First-principles data

We ran PBEsol on hexagonal InAlO$_3$ in P6$_3$/mmc (under an applied pressure of 4.5 GPa) and found that its a is 3.232 angstrom, its unit cell dimension c is 11.82 angstrom, its density ρ is 5.894 g/cm³, its mean NN distance is 1.926 angstrom, its minimum first-shell distance around Al is 1.866 angstrom and its longest center-to-vertex distance in the Al coordination polyhedron is 1.869 angstrom.

When a 2D form of SnS$_2$ is calculated with HSE06@PBE, the theoretical smallest valence-to-conduction band gap at the same k-point is 2.620 eV.

When rhombohedral Sc$_4$In$_3$N$_7$ in R3m is calculated with PBE, the density ρ is 6.064 g/cm³, the mean NN distance is 2.287 angstrom, the a is 3.265 angstrom and the unit cell dimension c is 55.40 angstrom.

We ran PET-OMat-S (machine-learned potential) on orthorhombic Au$_3$Cu$_3$Sn$_2$ in Amm2 and found that its V/N is 18 Å^3/atom.

When rhombohedral ordered Sc$_{0.5}$Al$_{0.5}$N in R-3m is calculated with PBEsol (remark: without LO-TO splitting), the highest-frequency Γ mode without LO–TO splitting is 681 1/cm.

We ran PBEsol on a sheet of WMoS4 (-1.5% biaxial strain in its plane) and found that its E(ε) − E(0) is 7.743 meV atom⁻¹ and its avg. in-plane σ$_{2D}$ (tension > 0) is -2.855 N/m.

We ran PBE+D3(BJ) on Janus SnSSe in P3m1 (under an applied pressure of 1.5 GPa) and found that its volumetric strain is -4.275 %.

We ran HSE06 on monoclinic Sn$_5$Ge$_7$ in C2 and found that its theoretical energy band gap is 0.3 eV.